formula  symmetry  system  method  remark  A_iso(²⁹Si) [MHz]  axial spin-dipolar term b of the ²⁹Si A-tensor (A∥ = a_iso + 2b) [MHz]
4H-carborundum  P63mc  Be on the C site (Be_{C}), 4H polytype, charge +3, spin 1/2, on the quasi-cubic site of C, about C1 symmetry, nucleus: Si with 3 C at 1.82 to 1.89 Å and 1 Be at 2.24 Å, 3.4 Å from the atom with the most spin  DD-PBE0 on HSE06 geometries  the isotropic part lacks core polarization  -102  -24.8
diamond cubic Si  Fd-3m  Pt on Si's site next to Te on Si's site, charge +1, spin 1/2, about Cs symmetry, nucleus: Si with 4 Si at 2.35 to 2.37 Å, 5.97 Å from the atom with the most spin, mean of 2 alike  DD-PBE0 on HSE06 geometries  the isotropic part lacks core polarization  -17.8  -2.71